Computed values

| Crystal | Space group | Functional | Electron effective mass m* [m₀] |
|---|---|---|---|
| Sc2TaNbO8 | P2 | DFT (r2SCAN) | 2.03 |
| In2SeS | P-6m2 | PBE+D3 | 0.09 |